DFT results

Q: What does r2SCAN+rVV10 give for tetragonal Fe1 In1 K2 O4 in I-4?
A: The crystal density is 3.96 g cm⁻³, the E_compound − E_competing phases is 108 meV/atom and the crystal binding energy relative to isolated atoms is 4.35 eV atom⁻¹.

Task: estimate the r2SCAN+U result for rhombohedral Mg2 Ni1 O6 Ta1 in R3 (remark: the magnetic order is undecided).
Answer: magnetization M 0.10 μB per atom

Task: estimate the r2SCAN+U result for monoclinic Cr1 F5 V1 in C2/c.
Answer: site magnetic moment (max.) 2.36 Bohr magnetons, Js 0.00 T and energy of the lowest non-ferromagnetic order relative to the ferromagnetic state -10.8 meV per magnetic atom
When Cr1 F5 V1 (C2/c) is measured, the saturation moment per atom is 0.123 μB.

Q: What does r2SCAN+rVV10 give for hexagonal As1 Cd1 Cs1 in P6_3/mmc?
A: The volume is 34.3 Å^3/atom.

Task: estimate the r2SCAN+U result for hexagonal Co1 Li4 O5 in P6_3/mmc.
Answer: ΔEf -1.59 eV atom⁻¹

Q: What does r2SCAN+U, with Eu²⁺ and U = 5 eV give for monoclinic Eu1 O3 S2 in C2/m?
A: The position of the lowest unoccupied 4f level (r2SCAN+U) is 11.4 eV and the r2SCAN+U energy of the highest occupied 4f state is 0.7 eV.

Task: estimate the DFT-r2SCAN result for tetragonal Cs2 F6 K1 Mn1 in I4/mmm.
Answer: crystal density 4.27 g cm⁻³, E_compound − E_competing phases -25 meV/atom and crystal binding energy relative to isolated atoms 4.11 eV atom⁻¹
When Cs2 F6 K1 Mn1 (I4/mmm) is measured, the density is 4.24 g/cm³ (powder, pycnometry).

Task: estimate the r2SCAN+rVV10 result for monoclinic Se5 Te4 in C2.
Answer: computed electronic band gap 0.66 eV

Q: What does DFT-r2SCAN give for monoclinic Cl4 Cr2 O2 Zn1 in Cm (remark: the magnetic order is undecided)?
A: The site magnetic moment (max.) is 2.44 Bohr magnetons, the Js is 0.38 T and the energy of the lowest non-ferromagnetic order relative to the ferromagnetic state is 0.0 meV per magnetic atom.

Q: What does DFT-HSE06 give for monoclinic Cl1 P1 Sr2 in C2/m?
A: The computed electronic band gap is 2.09 eV.

Q: What does DFT-r2SCAN give for MgNiSi in Cmcm?
A: The shear modulus of elasticity is 80 GPa and the elastic modulus (E) is 200 GPa.

Task: estimate the r2SCAN+U result for monoclinic Br6 K2 W1 in P2_1/c.
Answer: volume 32.9 Å^3/atom

Task: estimate the DFT-r2SCAN result for triclinic Cu1 Li1 S1 in P-1 (ISPIN = 1).
Answer: volume 17.6 Å^3/atom

Task: estimate the r2SCAN+rVV10 result for cubic Ag1 Br6 Cr1 Cs2 in Fm-3m.
Answer: computed min. direct gap 1.49 eV

Task: estimate the DFT-PBE result for tetragonal TbB4 (terbium tetraboride) in P4/mbm.
Answer: ΔEf -0.60 eV atom⁻¹

Task: estimate the r2SCAN+rVV10 result for orthorhombic Cs2 Se4 W1 in Pnma.
Answer: volume 36.1 Å^3/atom

Task: estimate the r2SCAN+rVV10 result for V2OCl2 in P-3m1.
Answer: volume 15.8 Å^3/atom

Task: estimate the an optimally tuned hybrid with spin-orbit coupling result for triclinic Cs3 F4 O5 V2 in P1.
Answer: computed electronic band gap 6.04 eV

Task: estimate the r2SCAN+rVV10 result for orthorhombic Ag1 Bi1 Pb2 Te4 in Cmmm.
Answer: volume 31.7 Å^3/atom

Task: estimate the DFT-PBE result for orthorhombic B10 Cr4 Si2 V3 in Cmmm.
Answer: magnetization M 0.00 μB per atom

Task: estimate the DFT-PBE result for AgAlSi2S6 in Cc.
Answer: volume 23.9 Å^3/atom

Q: What does DFT-r2SCAN give for CaCrSiO5 in C2/c?
A: The ΔEf is -2.87 eV atom⁻¹.

Task: estimate the DFT-PBE result for orthorhombic Br1 O4 Sm3 in Cmcm.
Answer: volume 19.1 Å^3/atom

Task: estimate the r2SCAN+DMFT on the frontier bands at 600 K result for Rb2VCl6 in I4/mmm (bands: r2scan, kelvin: 600).
Answer: z component of the instantaneous local moment in frontier-band DMFT 1 Bohr magnetons

Task: estimate the DFT-HSE06 result for monoclinic CuI (copper(I) iodide) in Pm.
Answer: computed electronic band gap 1.87 eV
In experiments on CuI (zincblende, F-43m), the band gap is 3.12 eV (direct, T up to about 10 K).

Task: estimate the DFT-r2SCAN result for tetragonal Gd2 Sb4 Zn1 in P-4m2.
Answer: shear modulus of elasticity 32 GPa and elastic modulus (E) 82 GPa

Task: estimate the DFT-PBE result for trigonal PdCl2 (palladium(II) chloride) in P-3m1.
Answer: computed electronic band gap 1.24 eV

Q: What does PBEsol+DMFT at 600 K, paramagnetic give for monoclinic Co1 Rb1 S2 in C2/c (kelvin: 600)?
A: The paramagnetic bandgap Eg calculated with DMFT is 0.0 eV, the mass enhancement m*/m from DFT+DMFT is 1.7, the DMFT-calculated electronic heat capacity coefficient per f.u. is 20.2 mJ/(mol K²), the largest PM-state long-lived site magnetic moment along one axis calculated with DMFT is 0.7 Bohr magnetons and the highest DMFT-calculated instantaneous local moment along the quantization axis is 1.71 Bohr magnetons.

Q: What does r2SCAN+rVV10 give for Tl2CuMnFeTe4 in P4222?
A: The largest altermagnetic band splitting is 0.22 eV, the mean altermagnetic spin-splitting energy ⟨ΔE⟩ is 0.034 eV and the E(lowest non-altermagnetic order) − E(lowest altermagnetic order) is 1.9 meV per magnetic atom.

Q: What does DFT-HSE06 give for tetragonal Ag1 K3 O2 in P4_2/mcm?
A: The ΔEf is -0.87 eV atom⁻¹.

Q: What does DFT-r2SCAN give for B2 potassium chloride in Pm-3m?
A: The ion-clamped dielectric constant (r²SCAN) is 2.53.
Experimentally, KCl (NaCl type, Fm-3m) has an electronic permittivity of 2.1 (infrared reflectivity oscillator fit).

Q: What does DFT-PBE give for CuAl2-type iron digermanide?
A: The crystal density is 7.72 g cm⁻³, the E_compound − E_competing phases is 28 meV/atom, the crystal binding energy relative to isolated atoms is 4.19 eV atom⁻¹ and the density of states at the Fermi level is 0.30 per eV per atom.
When it is measured, the density is 7.7 g/cm³ (tetragonal).